{"formula": "wurtzite AlN", "sg": "P63mc", "case": "Hf on Al's site next to Zn on Al's site, charge -1, spin 1/2, about Cs symmetry, nucleus: Al with 4 N at 1.89 to 1.93 Å, 2.99 Å from the atom with the most spin, mean of 2 alike", "xc": "r2SCAN on HSE06 geometries", "²⁷Al quadrupolar coupling constant [MHz]": -1.35, "Voronoi spin population of the atom [electrons]": 0.119}
{"formula": "sapphire (alumina)", "case": "C_O-Cl_O associate, charge 0, spin 1/2, about C1 symmetry, nucleus: Al with 5 O at 1.89 to 2.06 Å and 1 C at 1.91 Å, 1.91 Å from the atom with the most spin", "xc": "HSE", "²⁷Al quadrupolar coupling constant [MHz]": -13.9, "asymmetry parameter of the electric-field-gradient (EFG) tensor": 0.19, "Voronoi spin population of the atom [electrons]": 0.015, "local s-channel spin population (PAW-sphere projection) [electrons]": -0.002, "integrated d spin density inside the atomic PAW sphere [electrons]": 0.005}